Simulation summary

At the Boltzmann equation in r2SCAN+rVV10, with Be's mass set to 112.4 level, Cu2BeSiTe4 (space group I-42m) (temperature: 300, mass of: Be, mass: 112.4) shows a share of the lattice thermal conductivity that is tunnelling between modes at 300 K by the Boltzmann equation in r2SCAN, with one element's mass changed of 0.99 %, a share of the heat-carrying phonons' scattering that is by four-phonon collisions at 300 K by the Boltzmann equation in r2SCAN, with one element's mass changed of 11.9 %, a free path beyond which half of the heat is carried at 300 K by the Boltzmann equation in r2SCAN, with one element's mass changed of 133.5 nm, a lattice thermal conductivity along a at 300 K by the Boltzmann equation in r2SCAN, with one element's mass changed of 10.50 W/(m K), a lattice thermal conductivity along b at 300 K by the Boltzmann equation in r2SCAN, with one element's mass changed of 10.50 W/(m K) and a lattice thermal conductivity along c at 300 K by the Boltzmann equation in r2SCAN, with one element's mass changed of 9.06 W/(m K).